Computed values

[r2SCAN+rVV10] TiH2Te2 (C2/m): states at the Fermi level = 0.27 per eV per atom
[r2SCAN] ZrNiRhPd (Pmmm, orthorhombic): absorption of a small sphere in water (400 to 700 nm) = 6.8 μm²/μm³, absorption of a small sphere in water (700 to 1350 nm) = 3.3 μm²/μm³
[r2SCAN] RbK2ZnF6 (P21/c, monoclinic): site moments (Zn) = 0.29 μB
[r2SCAN+rVV10] Ge2S5 (P-1, triclinic): gap slope with pressure = -32.4 meV/GPa, calculated gap slope with log volume = 0.37 eV, calculated least direct gap slope with log volume = 0.28 eV, hydrostatic bulk modulus = 11.3 GPa
[r2SCAN] Mn4Co11Ge5 (R-3m, rhombohedral): calculated band gap = 0.00 eV
[r2SCAN] NbNi4Ga (C2/m, monoclinic): permittivity at 633 nm (ε1) = 10, permittivity at 633 nm (ε2) = 26
[r2SCAN+rVV10] Fr2RbAmCl6 (Fm-3m, cubic): magnetisation = 0.19 T
[r2SCAN+rVV10] C16H24Cl4CuN2 (C2, monoclinic): formation energy = -0.24 eV per atom
[r2SCAN] Zr3Fe8Sn (R3m, rhombohedral): elastic constant (C11) = 261 GPa, elastic constant (C12) = 95.1 GPa, elastic constant (C13) = 83.0 GPa, elastic constant (C33) = 263 GPa, elastic constant (C44) = 72.0 GPa, elastic constant (C14) = -13.0 GPa
[r2SCAN + spin-orbit coupling] CaHBr (P4/nmm): valence spin splitting = 0.00 meV, valence spin splitting coefficient α = 0.00 eV Å, conduction spin splitting = 0.00 meV, conduction spin splitting coefficient α = 0.00 eV Å
[r2SCAN] YbSn3 (Pm-3m): interband ε2 (3 eV) = 9.2, interband ε2 (5 eV) = 6.3
[r2SCAN] Cu4In (Imma, orthorhombic): interband ε2 (0.5 eV) = 71, interband ε2 (0.75 eV) = 32, interband ε2 (1 eV) = 21, interband ε2 (1.25 eV) = 11, interband ε2 (1.5 eV) = 6.2, interband ε2 (2 eV) = 6.6